Simulation summary

Formula; Space group; Case; Method; E_form [eV]
Ca2La4As3N2; I4/mmm; neutral La-on-Ca antisite, 33-atom cell, from the pure elements; DFT (PBEsol); -0.43